First-principles data

PdPt (R-3m, no. 166) by SevenNet-0 (machine-learned potential) → cell volume per atom 15.6 Å³ per atom